compound; symmetry; system; functional; result
TaNb11; Immm; -; DFT-PBEsol; N(E) within ~0.4 eV of EF 1.398 states/eV per atom
Cr3 Fe1 Nb2; R-3m; Mo_Nb center, 1/8 substitution; DFT-PBEsol; energy of substitution 0.36 eV
In2GaTe3; P-3m1; neutral In vacancy, 24-atom cell; LAK; N(E) within ~0.4 eV of EF 0.369 states/eV per atom
Al1 Ru4 Ta2 Ti1; -; (110) surface slab, film thickness ~9 Å; DFT-PBEsol; N(E) within ~0.2 eV of EF 0.580 states/eV per atom